compound	symmetry	system	theory	calculated band-gap energy [eV]
orthorhombic MoReS3Se	Pmn21	-	PBE+D3(BJ)	0.00
trigonal In2AlP2As (11-20)	P3m1	4.1 Å thick	SCAN	2.08